Formula, Space group, System, Theory, Theoretical E_g [eV], experiment
Sr2Hf3O8, C2/m, at 1.5 GPa, evGW@r2SCAN, 7.12, -
ZnTe, P6422, "biaxial ε_∥ = -1.2%, (11-20) plane", DFT-LDA, 0.46, unstrained ZnTe (F-43m): band gap = 2.3 eV (300 K)
Ag2CS3, P21/m, -, HSE06 hybrid DFT, 0.82, -
Ni5In, P-62m, -, r2SCAN meta-GGA, 0.00, -